At the BEEF-vdW level, In₂Ga₄N₄SbAs (C2, monoclinic) shows a density of states within about 0.4 eV of the Fermi level of 0.232 states/eV per atom.
At the DFT-LDA level, Mg₂GaSi (C2, monoclinic) shows a density of states within about 0.4 eV of the Fermi level of 0.214 states/eV per atom.
At the DFT (r2SCAN) level, Ca₂NbO₃ (C2/m, monoclinic) (remark: doubtful: a missing or small moment may come from starting with too little spin, or none) shows a density of states within about 0.4 eV of the Fermi level of 0.241 states/eV per atom.
At the hybrid DFT (HSE06) level, LaLuSbBi (Cm, monoclinic) shows a density of states within about 0.4 eV of the Fermi level of 0.106 states/eV per atom.
According to LAK, BaIr2O6 (P-31m) has a density of states within about 0.4 eV of the Fermi level of 0.490 states/eV per atom.
At the DFT (PBEsol) level, Fe₂CuPt (P4/mmm, tetragonal) shows a density of states within about 0.4 eV of the Fermi level of 0.707 states/eV per atom, a spin polarisation near the Fermi level of -42.27 %, a highest zone-centre vibration of the computed cell of 272.6 cm⁻¹ and a largest spin moment on one atom of 2.819 μB.
According to DFT (r2SCAN), ZrCo₂Ge (Immm, orthorhombic) has a density of states within about 0.4 eV of the Fermi level of 0.221 states/eV per atom, a spin polarisation near the Fermi level of 77.78 %, a highest zone-centre vibration of the computed cell of 252.6 cm⁻¹ and a largest spin moment on one atom of 1.192 μB.
At the DFT (PBEsol) level, SnPb₃S₈ (P422, tetragonal) shows a density of states within about 0.4 eV of the Fermi level of 0.053 states/eV per atom, a shear modulus (Hill average) of 24.38 GPa, a Young's modulus (Hill average) of 64.46 GPa, a highest zone-centre vibration of the computed cell of 482.7 cm⁻¹, a Poisson's ratio (Hill average) of 0.322 and a longitudinal speed of sound in a polycrystal of 3.902 km/s.
According to AM05, Hf2FeCoAl8 (I4/mmm) has a density of states within about 0.4 eV of the Fermi level of 0.413 states/eV per atom, a spin polarisation near the Fermi level of 3.93 % and a largest spin moment on one atom of 0.780 μB.
At the SOGGA level, Ta₂NbIrNi₂ (I4mm, tetragonal) shows a density of states within about 0.4 eV of the Fermi level of 0.901 states/eV per atom and an energy of mixing from Nb3IrNi2 and Ta3IrNi2 in the P4/mmm structure of -1.566 meV/atom.
According to DFT (PBEsol), Mg3CdPd6Si2 (R3m) has a density of states within about 0.4 eV of the Fermi level of 0.270 states/eV per atom, a shear modulus (Hill average) of 60.02 GPa, a Young's modulus (Hill average) of 157.2 GPa, a highest zone-centre vibration of the computed cell of 430.6 cm⁻¹, a Poisson's ratio (Hill average) of 0.309 and a longitudinal speed of sound in a polycrystal of 5.314 km/s.
At the WC level, tetragonal MnN (+2.4% biaxial strain parallel to (001), zero out-of-plane strain) shows a density of states within about 0.4 eV of the Fermi level of 0.418 states/eV per atom and a largest spin moment on one atom of 3.184 μB. When unstrained MnN (θ, tetragonally distorted rocksalt, I4/mmm) is measured, the ordered moment is 3.3 μB (for Mn, 298 K, neutron powder diffraction).
According to r2SCAN+rVV10, La₃Te₂O (C2/m, monoclinic) has a density of states within about 0.4 eV of the Fermi level of 0.461 states/eV per atom.
At the rev-vdW-DF2 level, Y4AsSb3 (Cmmm) shows a density of states within about 0.4 eV of the Fermi level of 0.164 states/eV per atom.
At the HSE12s level, TaSnSe2 (P-6m2) shows a density of states within about 0.4 eV of the Fermi level of 0.355 states/eV per atom.
According to LAK, Zr2Pd (Fmmm) has a density of states within about 0.4 eV of the Fermi level of 0.641 states/eV per atom.
At the hybrid DFT (HSE06) level, HfZrH4 (P4/mmm) shows a density of states within about 0.4 eV of the Fermi level of 0.164 states/eV per atom.
At the DFT (PBEsol) level, VCr₇ (Pm3̄, cubic) shows a density of states within about 0.4 eV of the Fermi level of 0.854 states/eV per atom, a shear modulus (Hill average) of 108.5 GPa, a Young's modulus (Hill average) of 286.2 GPa, a highest zone-centre vibration of the computed cell of 345.5 cm⁻¹, an energy of mixing from Cr and V in the Pm-3n structure of 10.14 meV/atom and a Poisson's ratio (Hill average) of 0.319.
According to r2SCAN+D3(BJ), ZnY₂ScN (P4/mmm, tetragonal) has a density of states within about 0.4 eV of the Fermi level of 0.556 states/eV per atom.
At the AM05 level, Pt₂CuAl (P4/mbm, tetragonal) (at the lattice parameters of Pt₂PdAl) shows a density of states within about 0.4 eV of the Fermi level of 0.391 states/eV per atom.
At the r2SCAN-L level, Ti₃AsN₂ (P6₃/mmc, hexagonal) (at the lattice parameters of Ti₃AuN₂) (remark: doubtful: the average over energy may be far from the value at the Fermi level itself, and can even change the other way) shows a density of states within about 0.4 eV of the Fermi level of 0.651 states/eV per atom.
According to DFT (r2SCAN), WRh2Cu (Fmmm) has a density of states within about 0.4 eV of the Fermi level of 0.447 states/eV per atom.
At the rVV10 level, ordered Sn₀.₆Ge₀.₄Se₂ (P3̄m1, trigonal) shows a density of states within about 0.4 eV of the Fermi level of 0.350 states/eV per atom.
According to hybrid DFT (HSE06), In2Ga2PSbN2 (Pm) has a density of states within about 0.4 eV of the Fermi level of 0.060 states/eV per atom.
According to optB86b-vdW, Sc₃Rh₃Fe₂CoCd₃ (Imm2, orthorhombic) has a density of states within about 0.4 eV of the Fermi level of 1.013 states/eV per atom, a spin polarisation near the Fermi level of -58.41 % and a largest spin moment on one atom of 2.176 μB.
At the AM05 level, Sc₃Ni₆ZnIn₂ (Immm, orthorhombic) shows a density of states within about 0.4 eV of the Fermi level of 0.677 states/eV per atom.
According to AM05, Ti₃NbAl₂Ru₆ (C2/m, monoclinic) has a density of states within about 0.4 eV of the Fermi level of 0.400 states/eV per atom.
According to DFT (PBEsol), D022 NbAl3 (I4/mmm) has a density of states within about 0.4 eV of the Fermi level of 0.175 states/eV per atom and a highest zone-centre vibration of the computed cell of 361.5 cm⁻¹.
At the DFT (PBEsol) level, PdRu₇Si₄ (I4̄2m, tetragonal) shows a density of states within about 0.4 eV of the Fermi level of 1.104 states/eV per atom.
According to r2SCAN-L, Ag8CuNi (Cmmm) has a density of states within about 0.4 eV of the Fermi level of 0.353 states/eV per atom.
According to rVV10, SnTe2 (P21/c) has a density of states within about 0.4 eV of the Fermi level of 0.306 states/eV per atom.
At the DFT (PBEsol) level, Sc3SiTeSe (Imm2) (remark: doubtful: it relaxed to a cell whose proportions differ from the given one's by over 8%) shows a density of states within about 0.4 eV of the Fermi level of 0.376 states/eV per atom, a highest zone-centre vibration of the computed cell of 348.8 cm⁻¹ and an energy of mixing from Sc3SiSe2 and Sc3SiTe2 in the Immm structure of 20.64 meV/atom.